Calculated properties

* BiAl3O6 in Pm: DFT (PBE) mean distance from the Bi site to its 5 nearest neighbours 2.387 Å